Calculated properties

## Li5Ga6 (space group Cmmm)
r2SCAN, for the best-conducting or the mean polarisation results
energy of the lowest plasmon for the best-conducting or the mean polarisation: 13.09 eV

## Mg4Zr3 (space group I4/mmm, No. 139)
r2SCAN, for the best-conducting or the mean polarisation results
energy of the lowest plasmon for the best-conducting or the mean polarisation: 13.78 eV

## HfNbN2 (space group P4/mmm)
r2SCAN, for the best-conducting or the mean polarisation results
remark: above a zero of ε1 at 3.69 eV that is too damped to count
energy of the lowest plasmon for the best-conducting or the mean polarisation: 16.41 eV

## C3Ta2Tm2 (space group C2/m, No. 12)
r2SCAN, for the best-conducting or the mean polarisation results
remark: above a zero of ε1 at 1.28 eV that is too damped to count
energy of the lowest plasmon for the best-conducting or the mean polarisation: 17.67 eV

## Co7Fe3 (space group P4/mmm, No. 123)
r2SCAN, for the best-conducting or the mean polarisation results
remark: above a zero of ε1 at 2.07 eV that is too damped to count
energy of the lowest plasmon for the best-conducting or the mean polarisation: 15.71 eV

## LaGaSn (space group Cmcm)
r2SCAN, for the best-conducting or the mean polarisation results
remark: above a zero of ε1 at 2.23 eV that is too damped to count
energy of the lowest plasmon for the best-conducting or the mean polarisation: 12.51 eV

## AuY2 (space group Pnma, No. 62)
r2SCAN, for the best-conducting or the mean polarisation results
remark: above a zero of ε1 at 0.69 eV that is too damped to count
energy of the lowest plasmon for the best-conducting or the mean polarisation: 12.56 eV

## BiIrO4 (space group P21/c)
r2SCAN, for the best-conducting or the mean polarisation results
remark: above a zero of ε1 at 1.84 eV that is too damped to count
energy of the lowest plasmon for the best-conducting or the mean polarisation: 10.54 eV

## Mn3Ni5 (space group Cmmm, No. 65)
r2SCAN, for the best-conducting or the mean polarisation results
remark: above a zero of ε1 at 0.50 eV that is too damped to count
energy of the lowest plasmon for the best-conducting or the mean polarisation: 11.43 eV

## Co4Nb4Si7 (space group I4/mmm, No. 139)
r2SCAN, for the best-conducting or the mean polarisation results
remark: above a zero of ε1 at 0.92 eV that is too damped to count
energy of the lowest plasmon for the best-conducting or the mean polarisation: 22.17 eV

## palladium
r2SCAN, for the best-conducting or the mean polarisation results
energy of the lowest plasmon for the best-conducting or the mean polarisation: 7.72 eV

## NScZr (space group P-6m2, No. 187)
r2SCAN, for the best-conducting or the mean polarisation results
remark: above a zero of ε1 at 0.34 eV that is too damped to count
energy of the lowest plasmon for the best-conducting or the mean polarisation: 14.43 eV

## Mo3Ti5 (space group C2/m, No. 12), wavelength: 633, thickness: 10
r2SCAN+rVV10, for the best-conducting or the mean polarisation results
remark: above a zero of ε1 at 2.24 eV that is too damped to count
energy of the lowest plasmon for the best-conducting or the mean polarisation: 9.99 eV

## PtSbTe (space group P213)
r2SCAN, for the best-conducting or the mean polarisation results
remark: above a zero of ε1 at 1.33 eV that is too damped to count
energy of the lowest plasmon for the best-conducting or the mean polarisation: 17.94 eV

## CuSb2Y (space group P4/nmm, No. 129)
r2SCAN, for the best-conducting or the mean polarisation results
remark: above a zero of ε1 at 2.08 eV that is too damped to count
energy of the lowest plasmon for the best-conducting or the mean polarisation: 15.15 eV

## AlLa3O (space group Pm-3m, No. 221)
r2SCAN, for the best-conducting or the mean polarisation results
remark: above a zero of ε1 at 1.03 eV that is too damped to count
energy of the lowest plasmon for the best-conducting or the mean polarisation: 8.47 eV

## PtSi2 (space group Pnnm, No. 58)
r2SCAN, for the best-conducting or the mean polarisation results
remark: above a zero of ε1 at 1.59 eV that is too damped to count
energy of the lowest plasmon for the best-conducting or the mean polarisation: 19.26 eV

## Ni3Si2Zn (space group P1, No. 1)
r2SCAN, for the best-conducting or the mean polarisation results
remark: above a zero of ε1 at 0.73 eV that is too damped to count
energy of the lowest plasmon for the best-conducting or the mean polarisation: 19.69 eV

## delta′-Ti2N (space group I41/amd)
r2SCAN, for the best-conducting or the mean polarisation results
remark: above a zero of ε1 at 0.51 eV that is too damped to count
energy of the lowest plasmon for the best-conducting or the mean polarisation: 14.97 eV

## Bi4InSe7 (space group P-3m1, No. 164)
r2SCAN+rVV10, for the best-conducting or the mean polarisation results
remark: above a zero of ε1 at 0.35 eV that is too damped to count
energy of the lowest plasmon for the best-conducting or the mean polarisation: 16.33 eV

## Bi2TeY3 (space group Immm, No. 71), wavelength: 1310, thickness: 10
r2SCAN+rVV10, for the best-conducting or the mean polarisation results
energy of the lowest plasmon for the best-conducting or the mean polarisation: 1.02 eV

## YFe5B2 (space group Immm)
r2SCAN, for the best-conducting or the mean polarisation results
remark: above a zero of ε1 at 1.01 eV that is too damped to count
energy of the lowest plasmon for the best-conducting or the mean polarisation: 18.12 eV

## Ir5Sn7 (space group P-4n2, No. 118), wavelength: 633, thickness: 10
r2SCAN, for the best-conducting or the mean polarisation results
remark: above a zero of ε1 at 1.11 eV that is too damped to count
energy of the lowest plasmon for the best-conducting or the mean polarisation: 16.36 eV

## Ga3PtSc4 (space group Im-3m, No. 229)
r2SCAN, for the best-conducting or the mean polarisation results
remark: above a zero of ε1 at 0.51 eV that is too damped to count
energy of the lowest plasmon for the best-conducting or the mean polarisation: 14.05 eV